[DFT (PBEsol)] ScCu2InO4 [C2/m, monoclinic]: min. optical phonon freq. at Γ (imag. as negative) = 60.53 cm^-1
[DFT (PBE)] Tl2CdGeTe4 [I-42m, tetragonal], ε_[001] = -1%, uniaxial: min. optical phonon freq. at Γ (imag. as negative) = 20.06 cm^-1
[DFT (PBEsol)] Rb3NbO8 [I-42m]: min. optical phonon freq. at Γ (imag. as negative) = 33.04 cm^-1, relative permittivity εr (electronic contribution, averaged over directions) = 2.842, polarization-averaged long-wavelength refractive index = 1.686, birefringence n∥ − n⊥ relative to the optic axis = -0.006
[rigid-ion Morse (force field)] Sr2ZrSnO6 [I4/m]: min. optical phonon freq. at Γ (imag. as negative) = -45.29 cm^-1
[BLYP+D3(BJ)] α-MgCl2 [R-3m, rhombohedral]: min. optical phonon freq. at Γ (imag. as negative) = 166.2 cm^-1
[rev-vdW-DF2] hcp Re: min. optical phonon freq. at Γ (imag. as negative) = 85.82 cm^-1
[DFT (PBEsol)] Ga2PAs [Pmn2_1, orthorhombic], biaxial ε∥ = -1%, (001) plane: min. optical phonon freq. at Γ (imag. as negative) = 69.94 cm^-1
[DFT (PBEsol)] ScInGa2O6 [R3, rhombohedral]: min. optical phonon freq. at Γ (imag. as negative) = 140.2 cm^-1, relative permittivity εr (electronic contribution, averaged over directions) = 4.659, polarization-averaged long-wavelength refractive index = 2.158, birefringence n∥ − n⊥ relative to the optic axis = -0.070